Computed values

Crystal  Space group  Case  Method  Remark  Result
FeRuSc  Imma  -  r²SCAN+SOC  -  orbital moments (spins along a, Fe) 0.054 μB; orbital moments (spins along a, Ru) 0.011 μB; orbital moments (spins along c, Fe) 0.051 μB; orbital moments (spins along c, Ru) 0.022 μB
NiAs-type PtSb  P6₃/mmc  -  DFT (r2SCAN)  -  lowest plasmon 15.79 eV; width of hyperbolic range 0.00 eV
Ca₂O₆OsRu  P2₁/m  -  DFT (r2SCAN)  -  quadrupole coupling size (Os) 177 MHz; highest NQR line (Os) 94.5 MHz
CrFe4Ga  Imma  -  r²SCAN+SOC  -  magnetic anisotropy constant 0.31 MJ/m³; magnetic anisotropy energy 0.029 meV per magnetic atom; magnetic anisotropy field 0.66 T; magnetic hardness parameter 0.53; bound on the energy product 278 kJ/m³
Bi₂CrHf₃Zr₃  P6̄2m  -  r²SCAN+SOC  -  magnetic anisotropy constant 0.21 MJ/m³; magnetic anisotropy energy 0.27 meV per magnetic atom
TiSn7O16  Immm  Al on Sn's site, site 4i at 0 0 0.25, in the growth that favours it most  r²SCAN with HSE06 band edges  -  formation energy with Fermi level in mid gap 1.34 eV
C₃O₉Y₂  I2₁3  point defect Ca_Y, in the growth regime where the defect forms most readily  r²SCAN with HSE06 band edges  further charges may be stable  formation energy with Fermi level in mid gap -0.41 eV
CoO₄P  C222₁  -  r²SCAN+U  -  rms displacement along one axis at 298 K (Co) 0.130 Å; rms displacement along one axis at 298 K (P) 0.125 Å; rms displacement along one axis at 298 K (O) 0.157 Å
Co₃GaHf₂  P6₃/mmc  -  r²SCAN+SOC  -  orbital moments (spins along c, Hf) -0.004 μB
Ca₂IrO₄  Pbca  -  DFT (r2SCAN)  -  field gradient Vzz (Ir) -18.8 ×10²¹ V/m²; field gradient's asymmetry (Ir) 0.62
Ir₂MgZr  P4/mmm  recoil-free γ-ray resonance absorption by iridium-193  DFT (r2SCAN)  -  quadrupole splitting (Ir) -2.30 mm/s; field gradient Vzz (Ir) -14.9 ×10²¹ V/m²; field gradient's asymmetry (Ir) 0.00
Ba₈CuIn₂  C2/m  -  DFT (r2SCAN)  -  field gradient Vzz (Cu) 1.72 ×10²¹ V/m²; field gradient's asymmetry (Cu) 0.07; quadrupole coupling size (Cu) 9.16 MHz; highest NQR line (Cu) 4.58 MHz; field gradient Vzz (In) -6.63 ×10²¹ V/m²; field gradient's asymmetry (In) 0.88
Ba₄N₄Ti  P1̄  point defect Pm_Ba, 2i site at (0.21, 0.01, 0.06), in equilibrium with the host's decomposition products  r²SCAN with HSE06 band edges  further charges may be stable  formation energy with Fermi level at valence band top (charge +1) -0.58 eV; formation energy with Fermi level at valence band top (charge 0) 1.07 eV
LiNp₂S₆Tl₃  C2/m  -  r²SCAN+rVV10  -  cohesive energy 4.39 eV/atom; density 7.00 g/cm³
O₆RhSr₂Zn  P2₁/c  -  DFT (r2SCAN)  -  rms displacement along one axis at 298 K (Sr) 0.090 Å; rms displacement along one axis at 298 K (Zn) 0.076 Å; rms displacement along one axis at 298 K (Rh) 0.061 Å; rms displacement along one axis at 298 K (O) 0.097 Å
WFeRh2  P4/mmm  -  r²SCAN+SOC  -  orbital moments (spins along c, W) -0.031 μB; orbital moments (spins along a, W) -0.019 μB; orbital moments (spins along a, Fe) 0.062 μB
Li4MnIrO6  C2  -  r²SCAN+U  -  sizes of spin moments (with spin-orbit coupling, Ir) 0.18 μB
CuLa₂Si₂  C2/m  -  DFT (r2SCAN)  -  energy above hull 25 meV/atom; cohesive energy 4.93 eV/atom; states at Fermi level 0.28 per eV per atom; unenhanced Sommerfeld coefficient 3.25 mJ/(mol K²)
tetragonal TaO₂(100)/tetragonal NbAs(001) junction  -  -  r²SCAN+rVV10  the work of separation and contact potential missed their lab checks  work of separation 0.78 J/m²; contact potential 0.23 eV
CoGe₄Ir  P4/mmm  -  DFT (r2SCAN)  -  quadrupole coupling size (Ir) 104 MHz; highest NQR line (Ir) 52.2 MHz
P63/mmc CuS(0001) on Fm-3m Rb2Se(111)  -  -  r²SCAN+rVV10  this method failed a lab check: work of separation  work of separation 0.40 J/m²
Zn2Sn2AsP3  C2  -  DFT (r2SCAN)  -  hole polaron mass 0.40 m_e
CrIr₆Mo  P6̄m2  -  r²SCAN+SOC  -  orbital moments (spins along c, Mo) -0.003 μB; orbital moments (spins along a, Mo) -0.001 μB
FRhS  P3m1  point defect Cl_S, in the growth regime where the defect forms most readily  r²SCAN+rVV10 with HSE06 band edges  -  formation energy with Fermi level at valence band top (charge +1) -0.06 eV